[r2SCAN, with independent particles] NdPd2Ag3 [Imm2]: extinction coefficient k of the film at 365 nm = 2.25, n (film, λ = 365 nm) = 1.82
[r2SCANh] Ag2BeSiS4 [I-4]: calculated E_gap = 3.39 eV
[r²SCAN] GdLa3O [Pm-3m]: heat of formation = -1.23 eV per atom
[r²SCAN] CuSbS [Pnma]: total magnetic moment per atom = 0.00 μB per atom
[r²SCAN] Au2PtLa(1 1 -2) slab [C2/c]: specific surface energy = 0.93 J/m2
[r²SCAN] Eu2SiO4 [P21/c]: wavenumber of the lowest optical phonon at the Γ point = 53 cm-1
[r2SCAN+rVV10] AlYSe3 [Pm]: heat of formation = -1.57 eV per atom
[Boltzmann equation in the hybrid HSE06, with Hf's mass set to 47.9] Hf2O(AsO4)2 [C2/m], temperature: 300, mass of: Hf, mass: 47.9: coherence fraction κC/κL at 300 K (HSE06 phonon BTE, one element's mass changed) = 10.63 %, Γ_4ph/Γ_total of heat-carrying modes (300 K, BTE, HSE06, modified mass for one element) = 17.2 %, Λ50% of κL accumulation (300 K, BTE, HSE06, one element's mass changed) = 37.7 nm, lattice thermal conductivity along the a axis at 300 K from the Boltzmann transport equation using HSE06, with the mass of one element altered = 4.34 W/m·K, HSE06 phonon thermal conductivity in the b direction at 300 K from Boltzmann transport theory with one element's mass artificially altered = 7.92 W/m·K, HSE06 phonon thermal conductivity in the c direction at 300 K from the Boltzmann transport equation with the mass of one atomic species changed = 3.79 W/m·K
[Boltzmann equation in r2SCAN] ZnLi2GeSe4 [Pc]: Wigner coherence term as a fraction of the total lattice thermal conductivity at 300 K (r2SCAN, Boltzmann transport) = 2.34 %, ratio of maximum to minimum directional lattice thermal conductivity at 300 K from the Boltzmann transport equation with the r2SCAN functional = 1.18, lowest principal lattice thermal conductivity at 300 K from the phonon Boltzmann equation with r2SCAN force constants = 3.99 W/m·K, mean ratio of phonon line width to phonon frequency at 300 K (DFT-BTE, r2SCAN) = 1.38 %, Tr(κL)/3 at 300 K from DFT (r2SCAN) and the Boltzmann transport equation = 4.31 W/m·K, isotropically averaged lattice contribution to the thermal conductivity for a crystallite size of 20 nm at 300 K (DFT, r2SCAN) = 1.21 W/m·K
[Boltzmann equation in the hybrid HSE06] LiGe2N3 [Cmc21]: lattice thermal conductivity anisotropy ratio κ_max/κ_min at 300 K (BTE, HSE06) = 1.51, κL along the lowest-κ direction at 300 K (HSE06, BTE) = 37.64 W/m·K, mean fractional phonon linewidth ⟨Γ/ω⟩ at T = 300 K from HSE06 = 0.5 %, average κL at 300 K (HSE06, BTE) = 48.13 W/m·K
[r2SCAN+rVV10] Sn2AgSe3(01-12) slab [P-3m1]: electron work function = 4.46 eV
[Boltzmann equation in r2SCAN] Ga2SnTe [I-42d]: Wigner coherence term as a fraction of the total lattice thermal conductivity at 300 K (r2SCAN, Boltzmann transport) = 1.45 %, ratio of maximum to minimum directional lattice thermal conductivity at 300 K from the Boltzmann transport equation with the r2SCAN functional = 1.12, lowest principal lattice thermal conductivity at 300 K from the phonon Boltzmann equation with r2SCAN force constants = 8.18 W/m·K, mean ratio of phonon line width to phonon frequency at 300 K (DFT-BTE, r2SCAN) = 1.14 %, Tr(κL)/3 at 300 K from DFT (r2SCAN) and the Boltzmann transport equation = 8.85 W/m·K, isotropically averaged lattice contribution to the thermal conductivity for a crystallite size of 20 nm at 300 K (DFT, r2SCAN) = 2.07 W/m·K
[Meep, on r2SCAN+U with the gap of HSE06] VMg2O3 [P-3m1]: wire grid polarizer contrast ratio at 248 nm = 7.5 dB, wire grid polarizer transmission (248 nm) = 74 %
[r²SCAN] Zn3Fe2 [I4/mmm]: bandwidth of hyperbolic dispersion = 0.00 eV, chroma in the L*a*b* color space = 6, L* = 79, a* (redness/greenness) = 3, CIELAB yellow-blue coordinate b* = 5, minimum principal-axis plasma energy ħω_p,min = 6.41 eV
[Boltzmann transport at a constant relaxation time (r2SCAN's bands fitted to HSE06's, with spin-orbit coupling)] Zn2Ge2AsP3 [C2], temperature: 300, bands: hse06, doping: 19: thermopower at n = 10¹⁹ cm⁻³ and T = 300 K within the constant scattering time approximation = -321 uV/K, conductivity mass of electrons (n = 10¹⁹ cm⁻³, T = 300 K) = 0.39 mₑ, Nv*K* for 10¹⁹ electrons/cm³ at T = 300 K = 5.5, maximum n-type power factor at 300 K (τ = 10 fs) = 19.3 μW/(cm K²), peak thermoelectric power factor (PF) for electrons along the most favorable axis at 300 K with a constant relaxation time of 10 fs = 20.2 μW/(cm K²), n-type PF_best/PF_worst at 300 K and the optimal doping for the best axis = 1.0
[r2SCAN+rVV10, with HSE06's ε∞] SnMnNa2S4 [C2]: ω_max(Γ) with LO–TO splitting = 393 cm-1, refractive index for light polarised along the slowest principal axis = 2.22